With r2SCAN+rVV10 with HSE06 band edges, we obtain for monolayer arsenene on Co(10-10) (remark: the sheet didn't stay whole; this method failed a lab check: a barrier's change between two contacts, against spectra) an electron barrier of 0.788 eV and a hole barrier of 1.317 eV.

With HSE06, we obtain for cubic CdSe(100) with an InP(100) overlayer, lattice match 4 (remark: this method missed its lab check) a conduction offset (film less substrate) of 0.10 eV.

Calculations on the Sb(01-12)/monolayer MoTe2 junction with r2SCAN+rVV10 with HSE06 band edges (remark: this method failed a lab check: a barrier's change between two contacts, against spectra) yield an electron barrier of 0.603 eV and a hole barrier of 0.773 eV.

Calculations on AlN(11-20) with a tetragonal ZrO2(100) overlayer with r2SCAN+rVV10 with HSE06 band edges yield a valence offset (film less substrate) of -1.68 eV and a conduction offset (film less substrate) of -1.63 eV.

Calculations on Hf3Si2 on Si(100), with interfacial H with r2SCAN yield an interface energy of 0.99 J/m².

Calculations on the Bi(0001)/monolayer HfSe2 junction with r2SCAN+rVV10 with HSE06 band edges (remark: this method failed a lab check: a barrier's change between two contacts, against spectra) yield an electron barrier of 0.191 eV and a hole barrier of 0.946 eV.

With r2SCAN+rVV10, we obtain for Pmmn Cu3Al(001) on P63/mmc MoSe2(0001) (remark: this method failed a lab check: work of separation) a work of separation of 0.63 J/m².

With r2SCAN+rVV10 with HSE06 band edges, we obtain for InGaP2(112) [zincblende (110)] with a RbLaSe2(10-14) overlayer a valence offset (film less substrate) of -0.99 eV and a conduction offset (film less substrate) of 0.10 eV.